{"compound": "ε-Cu3Sn", "space_group": "Pmmn", "method": "r2SCAN meta-GGA", "DOS within ~0.4 eV of EF [states/eV per atom]": 0.254}
{"compound": "tantalum monoboride (TaB)", "space_group": "Cmcm, No. 63", "system": "Hf(Ta) defect, 1 out of 14", "method": "DFT (PBEsol)", "substitutional energy [eV]": 0.04}